Relaxed structures from a DFT study of Ag at the Σ7 (0001) twist grain boundary in hcp Ru

They can include metastable forms and reference structures, such as a clean host or a free molecule. Learned potentials proposed many of the starting structures, and made any amorphous part.

A periodic cell (AgRu251), relaxed in r2SCAN with the first 42 atoms held:
252
Lattice="12.3917 0 0 -6.1959 10.7316 0 0 0 25.8435" pbc="T T T"
Ru 8.261 0 1.094
Ru 2.065 3.577 1.094
Ru -4.131 7.154 1.094
Ru 5.596 0.525 1.155
Ru 2.943 1.006 1.155
Ru 0.365 1.547 1.186
Ru 10.049 2.046 1.155
Ru 7.354 2.487 1.186
Ru 4.674 3.119 1.186
Ru -0.6 4.102 1.155
Ru 9.139 4.584 1.155
Ru 6.561 5.124 1.186
Ru 3.853 5.623 1.155
Ru 1.158 6.065 1.186
Ru -1.523 6.697 1.186
Ru 5.596 7.679 1.155
Ru 2.943 8.161 1.155
Ru 0.365 8.702 1.186
Ru -2.343 9.2 1.155
Ru -5.039 9.642 1.186
Ru 4.674 10.274 1.186
Ru 4.131 0 24.749
Ru 6.796 0.525 24.688
Ru 9.449 1.006 24.688
Ru -0.365 1.547 24.658
Ru 2.343 2.046 24.688
Ru 5.038 2.487 24.658
Ru 7.718 3.119 24.658
Ru -2.065 3.577 24.749
Ru 0.6 4.102 24.688
Ru 3.253 4.584 24.688
Ru 5.831 5.124 24.658
Ru 8.539 5.623 24.688
Ru -1.158 6.065 24.658
Ru 1.522 6.697 24.658
Ru 4.131 7.154 24.749
Ru 6.796 7.679 24.688
Ru -2.943 8.161 24.688
Ru -0.365 8.702 24.658
Ru 2.343 9.2 24.688
Ru 5.038 9.642 24.658
Ru -4.674 10.274 24.658
Ru 4.13 -0.001 3.296
Ru 1.483 0.493 3.262
Ru 11.22 1.039 3.252
Ru 8.563 1.527 3.256
Ru 5.882 2.044 3.252
Ru 3.235 2.552 3.254
Ru 0.591 3.077 3.254
Ru 10.324 3.578 3.296
Ru 7.681 4.073 3.254
Ru 5.026 4.617 3.262
Ru 2.367 5.105 3.254
Ru -0.316 5.624 3.262
Ru -2.96 6.129 3.256
Ru 6.787 6.653 3.256
Ru 4.131 7.156 3.296
Ru 1.484 7.65 3.252
Ru -1.172 8.194 3.255
Ru -3.829 8.682 3.256
Ru 5.881 9.198 3.255
Ru 3.235 9.707 3.255
Ru 0.591 10.231 3.255
Ru 8.261 0.001 5.364
Ru 5.607 0.509 5.381
Ru 2.955 1.015 5.375
Ru 0.294 1.528 5.384
Ru 10.029 2.045 5.381
Ru 7.373 2.55 5.39
Ru 4.726 3.069 5.384
Ru 2.065 3.578 5.372
Ru -0.599 4.088 5.375
Ru 9.149 4.601 5.379
Ru 6.496 5.111 5.395
Ru 3.839 5.63 5.374
Ru 1.176 6.136 5.384
Ru -1.478 6.648 5.395
Ru -4.131 7.155 5.364
Ru 5.605 7.663 5.38
Ru 2.952 8.179 5.381
Ru 0.302 8.688 5.391
Ru -2.362 9.201 5.379
Ru -5.018 9.706 5.395
Ru 4.717 10.227 5.39
Ru 1.476 0.511 7.538
Ru 11.21 1.027 7.526
Ru 8.553 1.534 7.544
Ru 5.897 2.044 7.527
Ru 3.257 2.543 7.475
Ru 0.572 3.063 7.475
Ru 7.675 4.085 7.53
Ru 5.014 4.603 7.538
Ru 2.363 5.128 7.475
Ru -0.299 5.621 7.538
Ru -2.956 6.134 7.54
Ru 6.787 6.647 7.54
Ru 1.477 7.665 7.527
Ru -1.18 8.184 7.53
Ru -3.835 8.684 7.541
Ru 5.893 9.198 7.53
Ru 3.245 9.712 7.544
Ru 0.59 10.22 7.544
Ru 10.322 3.578 7.554
Ru 4.13 7.158 7.554
Ru -2.065 10.73 7.554
Ru 8.26 0.001 9.624
Ag 2.064 3.578 9.643
Ru -4.131 7.155 9.626
Ru 5.603 0.505 9.668
Ru 2.969 0.998 9.672
Ru 0.289 1.516 9.671
Ru 10.025 2.051 9.668
Ru 7.353 2.539 9.669
Ru 4.738 3.071 9.671
Ru -0.622 4.085 9.672
Ru 9.169 4.6 9.668
Ru 6.515 5.115 9.665
Ru 3.847 5.651 9.671
Ru 1.166 6.147 9.671
Ru -1.492 6.663 9.666
Ru 5.593 7.647 9.668
Ru 2.958 8.179 9.668
Ru 0.32 8.677 9.67
Ru -2.372 9.219 9.667
Ru -5.025 9.687 9.665
Ru 4.716 10.249 9.67
Ru 1.515 0.448 11.73
Ru 11.227 1.087 11.744
Ru 5.836 2.03 11.744
Ru 7.717 4.04 11.734
Ru 5.049 4.669 11.73
Ru -0.373 5.62 11.731
Ru 1.52 7.62 11.743
Ru -1.163 8.243 11.735
Ru 5.833 9.184 11.736
Ru 4.128 -0.001 11.837
Ru 8.531 1.531 11.767
Ru 3.258 2.553 11.838
Ru 0.58 3.057 11.838
Ru -2.067 3.581 11.837
Ru 2.354 5.124 11.838
Ru -2.941 6.152 11.771
Ru 6.796 6.627 11.771
Ru 4.132 7.154 11.837
Ru -3.859 8.687 11.771
Ru 3.254 9.733 11.767
Ru 0.603 10.203 11.767
Ru 8.262 -0.001 14.018
Ru 2.066 3.576 14.028
Ru -4.131 7.153 14.018
Ru 10.872 0.454 14.113
Ru 1.162 1.086 14.109
Ru 3.86 1.531 14.083
Ru 6.563 2.031 14.113
Ru 9.137 2.568 14.081
Ru -0.603 3.043 14.083
Ru 4.673 4.038 14.109
Ru 7.353 4.662 14.111
Ru -2.343 5.106 14.084
Ru 0.362 5.601 14.109
Ru 2.939 6.152 14.084
Ru 5.596 6.628 14.084
Ru -1.52 7.612 14.11
Ru 1.154 8.241 14.113
Ru 3.855 8.687 14.081
Ru 6.559 9.184 14.11
Ru -3.251 9.723 14.083
Ru -0.598 10.201 14.081
Ru 6.788 0.5 16.18
Ru 9.433 1.025 16.18
Ru -0.312 1.532 16.182
Ru 2.372 2.048 16.187
Ru 5.026 2.539 16.181
Ru 7.681 3.081 16.181
Ru 10.322 3.577 16.227
Ru 0.59 4.075 16.187
Ru 3.237 4.605 16.187
Ru 5.882 5.112 16.179
Ru 8.564 5.627 16.182
Ru -1.171 6.113 16.179
Ru 1.484 6.657 16.181
Ru 4.135 7.158 16.227
Ru 6.789 7.655 16.182
Ru -2.958 8.178 16.181
Ru -0.313 8.686 16.181
Ru 2.369 9.204 16.18
Ru 5.026 9.692 16.181
Ru -4.708 10.235 16.179
Ru -2.062 10.725 16.227
Ru 10.913 0.504 18.317
Ru 1.178 1.025 18.319
Ru 3.835 1.529 18.306
Ru 6.497 2.042 18.317
Ru 9.149 2.552 18.306
Ru -0.593 3.066 18.306
Ru 2.065 3.576 18.291
Ru 4.717 4.082 18.319
Ru 7.373 4.604 18.316
Ru -2.362 5.108 18.308
Ru 0.3 5.619 18.319
Ru 2.953 6.132 18.305
Ru 5.605 6.644 18.308
Ru -4.13 7.153 18.289
Ru -1.479 7.658 18.317
Ru 1.177 8.181 18.317
Ru 3.833 8.685 18.307
Ru 6.498 9.197 18.317
Ru -3.243 9.707 18.307
Ru -0.59 10.221 18.307
Ru 2.065 10.73 18.288
Ru 4.131 -0.001 20.482
Ru 6.788 0.508 20.464
Ru 9.439 1.022 20.465
Ru -0.301 1.532 20.454
Ru 2.363 2.045 20.465
Ru 5.019 2.549 20.454
Ru 7.675 3.071 20.454
Ru -2.066 3.576 20.482
Ru 0.591 4.085 20.465
Ru 3.243 4.6 20.466
Ru 5.895 5.11 20.454
Ru 8.558 5.623 20.465
Ru -1.177 6.126 20.454
Ru 1.479 6.648 20.454
Ru 4.131 7.154 20.482
Ru 6.788 7.663 20.464
Ru -2.952 8.176 20.465
Ru -0.301 8.687 20.454
Ru 2.362 9.2 20.465
Ru 5.02 9.703 20.454
Ru -4.716 10.225 20.454
Ru 8.261 -0.001 22.547
Ru 2.065 3.576 22.547
Ru -4.131 7.153 22.547
Ru 10.905 0.494 22.589
Ru 1.17 1.038 22.59
Ru 3.826 1.526 22.588
Ru 6.51 2.042 22.589
Ru 9.155 2.55 22.589
Ru -0.592 3.075 22.588
Ru 4.71 4.071 22.59
Ru 7.366 4.615 22.59
Ru -2.369 5.103 22.589
Ru 0.314 5.619 22.59
Ru 2.959 6.127 22.589
Ru 5.604 6.652 22.589
Ru -1.486 7.648 22.59
Ru 1.17 8.193 22.59
Ru 3.827 8.681 22.589
Ru 6.51 9.197 22.59
Ru -3.237 9.705 22.589
Ru -0.592 10.229 22.588

A periodic cell (AgRu251), relaxed in r2SCAN with the first 42 atoms held:
252
Lattice="12.3917 0 0 -6.1959 10.7316 0 0 0 25.8435" pbc="T T T"
Ru 8.261 0 1.094
Ru 2.065 3.577 1.094
Ru -4.131 7.154 1.094
Ru 5.596 0.525 1.155
Ru 2.943 1.006 1.155
Ru 0.365 1.547 1.186
Ru 10.049 2.046 1.155
Ru 7.354 2.487 1.186
Ru 4.674 3.119 1.186
Ru -0.6 4.102 1.155
Ru 9.139 4.584 1.155
Ru 6.561 5.124 1.186
Ru 3.853 5.623 1.155
Ru 1.158 6.065 1.186
Ru -1.523 6.697 1.186
Ru 5.596 7.679 1.155
Ru 2.943 8.161 1.155
Ru 0.365 8.702 1.186
Ru -2.343 9.2 1.155
Ru -5.039 9.642 1.186
Ru 4.674 10.274 1.186
Ru 4.131 0 24.749
Ru 6.796 0.525 24.688
Ru 9.449 1.006 24.688
Ru -0.365 1.547 24.658
Ru 2.343 2.046 24.688
Ru 5.038 2.487 24.658
Ru 7.718 3.119 24.658
Ru -2.065 3.577 24.749
Ru 0.6 4.102 24.688
Ru 3.253 4.584 24.688
Ru 5.831 5.124 24.658
Ru 8.539 5.623 24.688
Ru -1.158 6.065 24.658
Ru 1.522 6.697 24.658
Ru 4.131 7.154 24.749
Ru 6.796 7.679 24.688
Ru -2.943 8.161 24.688
Ru -0.365 8.702 24.658
Ru 2.343 9.2 24.688
Ru 5.038 9.642 24.658
Ru -4.674 10.274 24.658
Ru 4.132 0.004 3.298
Ru 1.488 0.497 3.254
Ru 11.223 1.042 3.253
Ru 8.566 1.53 3.262
Ru 5.883 2.046 3.252
Ru 3.237 2.554 3.255
Ru 0.594 3.08 3.254
Ru -2.065 3.58 3.299
Ru 7.683 4.075 3.255
Ru 5.026 4.62 3.252
Ru 2.37 5.109 3.255
Ru -0.311 5.625 3.261
Ru -2.957 6.131 3.256
Ru 6.788 6.656 3.26
Ru 4.133 7.158 3.299
Ru 1.488 7.652 3.254
Ru -1.168 8.198 3.252
Ru -3.827 8.686 3.254
Ru 5.883 9.2 3.254
Ru 3.238 9.709 3.256
Ru 0.594 10.234 3.256
Ru 8.267 0.008 5.367
Ru 5.61 0.515 5.379
Ru 2.958 1.029 5.38
Ru 0.309 1.539 5.393
Ru 10.037 2.045 5.379
Ru 7.373 2.55 5.384
Ru 4.722 3.076 5.392
Ru 2.071 3.584 5.362
Ru -0.58 4.091 5.375
Ru 9.154 4.606 5.389
Ru 6.494 5.117 5.387
Ru 3.841 5.629 5.379
Ru 1.181 6.133 5.394
Ru -1.468 6.664 5.383
Ru -4.127 7.166 5.36
Ru 5.611 7.667 5.382
Ru 2.958 8.183 5.38
Ru 0.307 8.694 5.39
Ru -2.358 9.209 5.382
Ru -5.015 9.709 5.391
Ru 4.722 10.232 5.39
Ru 1.486 0.513 7.531
Ru 11.225 1.033 7.524
Ru 8.559 1.544 7.545
Ru 5.901 2.053 7.527
Ru 3.248 2.567 7.544
Ru 0.603 3.079 7.532
Ru -2.046 3.575 7.5
Ru 7.665 4.085 7.476
Ru 5.023 4.615 7.528
Ru 2.37 5.12 7.54
Ru -0.299 5.633 7.531
Ru -2.94 6.163 7.483
Ru 6.794 6.651 7.547
Ru 1.487 7.672 7.528
Ru -1.169 8.2 7.523
Ru -3.83 8.7 7.535
Ru 5.898 9.208 7.529
Ru 3.249 9.718 7.539
Ru 0.597 10.232 7.542
Ru 4.14 0.014 7.56
Ru 4.136 7.164 7.558
Ru 8.271 0.008 9.623
Ru 2.061 3.589 9.623
Ru -4.124 7.196 9.625
Ru 5.62 0.527 9.671
Ru 2.969 1.041 9.664
Ru 0.323 1.551 9.668
Ru 10.05 2.032 9.662
Ru 7.352 2.535 9.681
Ru 4.723 3.094 9.671
Ru -0.552 4.079 9.661
Ag 9.173 4.617 9.691
Ru 6.497 5.124 9.676
Ru 3.849 5.633 9.668
Ru 1.183 6.131 9.663
Ru -1.459 6.707 9.665
Ru 5.608 7.671 9.665
Ru 2.968 8.194 9.665
Ru 0.314 8.695 9.667
Ru -2.361 9.22 9.669
Ru -5.011 9.697 9.667
Ru 4.717 10.261 9.668
Ru 1.533 0.478 11.733
Ru 11.25 1.099 11.743
Ru 5.839 2.046 11.749
Ru 5.047 4.688 11.747
Ru -0.352 5.626 11.719
Ru 1.531 7.626 11.736
Ru -1.147 8.272 11.739
Ru 5.841 9.199 11.736
Ru 4.142 0.02 11.828
Ru 8.561 1.542 11.755
Ru 3.26 2.584 11.77
Ru 0.6 3.073 11.773
Ru 7.703 4.037 11.831
Ru 2.349 5.124 11.763
Ru 6.801 6.657 11.753
Ru 4.139 7.165 11.83
Ru -3.857 8.707 11.771
Ru 3.261 9.738 11.771
Ru 0.61 10.22 11.769
Ru -2.013 3.553 11.924
Ru -2.921 6.232 11.855
Ru 2.061 3.563 14.02
Ru 8.258 7.142 14.024
Ru 2.06 10.714 14.018
Ru 10.857 0.435 14.113
Ru 1.149 1.065 14.113
Ru 3.839 1.52 14.08
Ru 6.551 2.009 14.12
Ru 9.126 2.548 14.088
Ru -0.608 3.023 14.08
Ru 4.665 4.017 14.114
Ru 7.329 4.639 14.132
Ru -2.354 5.089 14.083
Ru 0.351 5.587 14.103
Ru 2.935 6.134 14.08
Ru 5.583 6.607 14.076
Ru -1.541 7.583 14.105
Ru 1.145 8.224 14.11
Ru 3.844 8.674 14.082
Ru 6.549 9.163 14.114
Ru -3.257 9.711 14.083
Ru -0.611 10.187 14.078
Ru 6.78 0.483 16.184
Ru 9.425 1.01 16.183
Ru -0.322 1.514 16.186
Ru 2.359 2.037 16.179
Ru 5.017 2.523 16.181
Ru 7.674 3.066 16.188
Ru 10.32 3.559 16.234
Ru 0.583 4.064 16.183
Ru 3.228 4.589 16.179
Ru 5.87 5.101 16.191
Ru 8.555 5.614 16.192
Ru -1.178 6.097 16.178
Ru 1.475 6.645 16.176
Ru 4.124 7.141 16.222
Ru 6.776 7.639 16.188
Ru -2.966 8.165 16.181
Ru -0.323 8.673 16.182
Ru 2.359 9.19 16.179
Ru 5.017 9.678 16.182
Ru -4.717 10.22 16.179
Ru -2.071 10.718 16.221
Ru 10.906 0.493 18.322
Ru 1.171 1.015 18.316
Ru 3.827 1.519 18.304
Ru 6.49 2.031 18.318
Ru 9.143 2.541 18.31
Ru -0.595 3.055 18.308
Ru 2.058 3.566 18.288
Ru 4.709 4.071 18.317
Ru 7.364 4.594 18.322
Ru -2.367 5.096 18.311
Ru 0.295 5.609 18.32
Ru 2.945 6.121 18.304
Ru 5.596 6.635 18.311
Ru 8.254 7.145 18.29
Ru -1.485 7.648 18.316
Ru 1.17 8.169 18.316
Ru 3.827 8.674 18.305
Ru 6.491 9.187 18.318
Ru -3.248 9.698 18.307
Ru -0.598 10.21 18.306
Ru 2.059 10.719 18.29
Ru 6.783 0.502 20.465
Ru 9.435 1.015 20.465
Ru -0.305 1.525 20.454
Ru 2.358 2.039 20.465
Ru 5.015 2.542 20.455
Ru 7.67 3.064 20.453
Ru 10.323 3.57 20.483
Ru 0.588 4.079 20.464
Ru 3.239 4.593 20.465
Ru 5.889 5.103 20.455
Ru 8.554 5.617 20.465
Ru -1.18 6.12 20.453
Ru 1.475 6.642 20.454
Ru 4.126 7.147 20.482
Ru 6.783 7.657 20.465
Ru -2.956 8.17 20.465
Ru -0.305 8.681 20.454
Ru 2.358 9.193 20.465
Ru 5.015 9.696 20.456
Ru -4.72 10.219 20.454
Ru -2.069 10.724 20.482
Ru 2.063 3.573 22.548
Ru 8.259 7.15 22.547
Ru 2.063 10.727 22.548
Ru 10.904 0.491 22.591
Ru 1.168 1.035 22.59
Ru 3.825 1.522 22.589
Ru 6.508 2.039 22.59
Ru 9.152 2.547 22.588
Ru -0.594 3.072 22.588
Ru 4.707 4.068 22.59
Ru 7.364 4.612 22.591
Ru -2.371 5.1 22.588
Ru 0.312 5.616 22.59
Ru 2.956 6.124 22.589
Ru 5.602 6.649 22.589
Ru -1.488 7.645 22.59
Ru 1.168 8.189 22.59
Ru 3.825 8.677 22.589
Ru 6.508 9.194 22.59
Ru -3.239 9.702 22.59
Ru -0.594 10.227 22.589

A periodic cell (AgRu251), relaxed in r2SCAN with the first 42 atoms held:
252
Lattice="12.3917 0 0 -6.1959 10.7316 0 0 0 25.8435" pbc="T T T"
Ru 8.261 0 1.094
Ru 2.065 3.577 1.094
Ru -4.131 7.154 1.094
Ru 5.596 0.525 1.155
Ru 2.943 1.006 1.155
Ru 0.365 1.547 1.186
Ru 10.049 2.046 1.155
Ru 7.354 2.487 1.186
Ru 4.674 3.119 1.186
Ru -0.6 4.102 1.155
Ru 9.139 4.584 1.155
Ru 6.561 5.124 1.186
Ru 3.853 5.623 1.155
Ru 1.158 6.065 1.186
Ru -1.523 6.697 1.186
Ru 5.596 7.679 1.155
Ru 2.943 8.161 1.155
Ru 0.365 8.702 1.186
Ru -2.343 9.2 1.155
Ru -5.039 9.642 1.186
Ru 4.674 10.274 1.186
Ru 4.131 0 24.749
Ru 6.796 0.525 24.688
Ru 9.449 1.006 24.688
Ru -0.365 1.547 24.658
Ru 2.343 2.046 24.688
Ru 5.038 2.487 24.658
Ru 7.718 3.119 24.658
Ru -2.065 3.577 24.749
Ru 0.6 4.102 24.688
Ru 3.253 4.584 24.688
Ru 5.831 5.124 24.658
Ru 8.539 5.623 24.688
Ru -1.158 6.065 24.658
Ru 1.522 6.697 24.658
Ru 4.131 7.154 24.749
Ru 6.796 7.679 24.688
Ru -2.943 8.161 24.688
Ru -0.365 8.702 24.658
Ru 2.343 9.2 24.688
Ru 5.038 9.642 24.658
Ru -4.674 10.274 24.658
Ru 4.133 0.007 3.303
Ru 1.487 0.499 3.253
Ru 11.223 1.045 3.253
Ru 8.567 1.535 3.254
Ru 5.883 2.049 3.254
Ru 3.237 2.557 3.257
Ru 0.592 3.082 3.255
Ru -2.064 3.585 3.298
Ru 7.684 4.079 3.259
Ru 5.026 4.623 3.255
Ru 2.369 5.112 3.261
Ru -0.313 5.627 3.254
Ru -2.958 6.135 3.256
Ru 6.79 6.66 3.253
Ru 4.131 7.162 3.296
Ru 1.487 7.654 3.255
Ru -1.17 8.2 3.255
Ru -3.825 8.688 3.256
Ru 5.882 9.205 3.254
Ru 3.238 9.712 3.256
Ru 0.593 10.235 3.255
Ru 8.267 0.012 5.364
Ru 5.612 0.514 5.377
Ru 2.951 1.028 5.377
Ru 0.305 1.544 5.394
Ru 10.035 2.058 5.379
Ru 7.385 2.559 5.387
Ru 4.721 3.083 5.395
Ru 2.062 3.591 5.361
Ru -0.587 4.099 5.38
Ru 9.151 4.611 5.382
Ru 6.509 5.13 5.384
Ru 3.835 5.644 5.375
Ru 1.182 6.136 5.394
Ru -1.474 6.662 5.39
Ru -4.125 7.166 5.363
Ru 5.609 7.677 5.381
Ru 2.957 8.188 5.379
Ru 0.306 8.7 5.393
Ru -2.355 9.215 5.384
Ru -5.013 9.715 5.391
Ru 4.721 10.239 5.391
Ru 1.483 0.523 7.526
Ru 11.218 1.048 7.532
Ru 8.566 1.551 7.538
Ru 5.916 2.05 7.471
Ru 3.228 2.567 7.483
Ru 0.591 3.087 7.537
Ru 7.678 4.1 7.534
Ru 5.028 4.646 7.47
Ru 2.371 5.127 7.546
Ru -0.296 5.642 7.528
Ru -2.944 6.152 7.538
Ru 6.795 6.669 7.538
Ru 1.483 7.68 7.531
Ru -1.17 8.201 7.53
Ru -3.825 8.705 7.541
Ru 5.902 9.22 7.532
Ru 3.25 9.727 7.543
Ru 0.597 10.242 7.541
Ru 4.139 0.023 7.566
Ru -2.059 3.597 7.558
Ru 4.134 7.174 7.555
Ru 8.269 0.027 9.624
Ru 2.043 3.6 9.626
Ru -4.124 7.174 9.62
Ru 5.628 0.507 9.685
Ru 2.949 1.032 9.67
Ru 0.324 1.558 9.672
Ru 10.02 2.074 9.668
Ru 7.404 2.557 9.678
Ag 4.721 3.124 9.664
Ru -0.572 4.1 9.668
Ru 9.171 4.633 9.66
Ru 6.538 5.165 9.676
Ru 3.83 5.683 9.683
Ru 1.177 6.141 9.667
Ru -1.475 6.685 9.667
Ru 5.611 7.685 9.668
Ru 2.976 8.198 9.664
Ru 0.321 8.728 9.671
Ru -2.353 9.226 9.668
Ru -5.006 9.731 9.666
Ru 4.718 10.265 9.665
Ru 1.53 0.49 11.744
Ru 11.238 1.119 11.74
Ru 7.738 4.08 11.725
Ru -0.348 5.641 11.74
Ru 1.527 7.648 11.733
Ru -1.147 8.274 11.744
Ru 5.849 9.228 11.734
Ru 4.139 0.018 11.828
Ru 8.552 1.558 11.772
Ru 5.849 2.074 11.813
Ru 0.602 3.082 11.772
Ru -2.055 3.602 11.83
Ru 5.086 4.786 11.833
Ru 2.343 5.135 11.761
Ru -2.926 6.18 11.774
Ru 6.818 6.679 11.76
Ru 4.135 7.193 11.832
Ru -3.836 8.716 11.764
Ru 3.268 9.757 11.771
Ru 0.605 10.234 11.778
Ru 3.25 2.607 11.854
Ru 2.057 3.556 14.017
Ru 8.263 7.129 14.022
Ru 2.063 10.704 14.019
Ru 10.862 0.427 14.107
Ru 1.145 1.052 14.118
Ru 3.838 1.49 14.099
Ru 6.553 1.977 14.126
Ru 9.133 2.548 14.086
Ru -0.617 3.023 14.079
Ru 4.64 3.97 14.106
Ru 7.345 4.62 14.112
Ru -2.361 5.087 14.081
Ru 0.352 5.574 14.118
Ru 2.931 6.125 14.09
Ru 5.569 6.581 14.052
Ru -1.534 7.579 14.107
Ru 1.148 8.206 14.114
Ru 3.843 8.666 14.082
Ru 6.545 9.148 14.113
Ru -3.261 9.694 14.088
Ru -0.614 10.173 14.084
Ru 6.78 0.467 16.194
Ru 9.425 1.001 16.181
Ru -0.324 1.51 16.183
Ru 2.355 2.027 16.188
Ru 5.018 2.508 16.188
Ru 7.676 3.058 16.184
Ru 10.319 3.553 16.223
Ru 0.579 4.053 16.191
Ru 3.228 4.578 16.18
Ru 5.87 5.081 16.18
Ru 8.55 5.603 16.178
Ru -1.18 6.09 16.181
Ru 1.476 6.633 16.183
Ru 4.127 7.127 16.216
Ru 6.777 7.625 16.18
Ru -2.967 8.154 16.181
Ru -0.323 8.661 16.185
Ru 2.36 9.18 16.18
Ru 5.018 9.667 16.18
Ru -4.72 10.209 16.179
Ru -2.073 10.702 16.23
Ru 10.906 0.485 18.316
Ru 1.168 1.006 18.318
Ru 3.826 1.51 18.308
Ru 6.491 2.022 18.32
Ru 9.142 2.534 18.307
Ru -0.599 3.047 18.309
Ru 2.058 3.559 18.29
Ru 4.71 4.062 18.318
Ru 7.364 4.585 18.319
Ru -2.371 5.089 18.304
Ru 0.293 5.601 18.318
Ru 2.946 6.113 18.31
Ru 5.598 6.623 18.303
Ru 8.253 7.135 18.29
Ru -1.487 7.639 18.317
Ru 1.17 8.162 18.318
Ru 3.827 8.664 18.304
Ru 6.49 9.176 18.315
Ru -3.251 9.688 18.308
Ru -0.598 10.2 18.312
Ru 2.061 10.711 18.291
Ru 6.784 0.496 20.466
Ru 9.435 1.01 20.466
Ru -0.306 1.52 20.454
Ru 2.357 2.034 20.466
Ru 5.014 2.537 20.455
Ru 7.672 3.06 20.453
Ru 10.322 3.565 20.482
Ru 0.586 4.074 20.465
Ru 3.239 4.587 20.464
Ru 5.89 5.098 20.456
Ru 8.554 5.611 20.464
Ru -1.182 6.114 20.455
Ru 1.475 6.637 20.453
Ru 4.126 7.142 20.48
Ru 6.782 7.651 20.465
Ru -2.957 8.164 20.466
Ru -0.306 8.674 20.456
Ru 2.358 9.188 20.465
Ru 5.015 9.691 20.453
Ru -4.722 10.214 20.455
Ru -2.07 10.719 20.483
Ru 2.062 3.571 22.547
Ru 8.258 7.147 22.547
Ru 2.063 10.724 22.548
Ru 10.904 0.488 22.59
Ru 1.168 1.033 22.591
Ru 3.825 1.52 22.589
Ru 6.508 2.037 22.59
Ru 9.152 2.545 22.59
Ru -0.595 3.07 22.589
Ru 4.707 4.066 22.59
Ru 7.364 4.61 22.591
Ru -2.372 5.097 22.589
Ru 0.312 5.614 22.59
Ru 2.956 6.121 22.59
Ru 5.601 6.647 22.587
Ru -1.488 7.642 22.59
Ru 1.168 8.187 22.59
Ru 3.825 8.674 22.589
Ru 6.507 9.191 22.59
Ru -3.24 9.698 22.59
Ru -0.594 10.224 22.589
